Calculated properties

With r2SCAN, we obtain for Ag5AsS5 (C2/m) an interband ε2 at 3 eV of 8.3 and an interband ε2 at 5 eV of 7.1.

With r2SCAN, we obtain for CaAg2Al3 (P6/mmm) an Ag–Al nearest-neighbor distance of 2.71 Å and a Ca–Ag nearest-neighbor distance of 3.18 Å.

Calculations on Ba2AgAu3Al4 (P-4m2) with r2SCAN yield an Al 3p orbital occupancy per atom of 2.5 and a barycentre of the filled part of the Al 3p band referenced to the Fermi energy of -2.68 eV.

With r2SCAN, we obtain for Sc2HfInC (P4/mmm) a principal EFG component Vzz at the C site of -0.51 ×10²¹ V/m² and a η of the EFG at C of 0.00.

Calculations on LiPr(SO4)2 (P21/c) with r2SCAN yield a ΔE(VB1–VB2) of 0.00 eV.

Calculations on C8H7O9Tb (P-1) with r²SCAN+rVV10 yield an O 2p orbital occupancy per atom of 4.7 and a mean energy of the filled oxygen 2p states measured from the valence band edge of -3.20 eV.

Calculations on Fr2TlYbF6 (Fm-3m) with r²SCAN shifted to the HSE06 gap yield a lowest photon energy with direct absorption coefficient α_dir ≥ 10 μm⁻¹ of 5.51 eV, an α at 589 nm (direct transitions only) of 0.00 per μm and a photovoltaic efficiency limit of a 0.5 μm film from direct optical transitions of 0.0 %.

Calculations on ScZrCo (Cm) with r2SCAN yield a magnetization M of 0.00 Bohr magnetons per atom.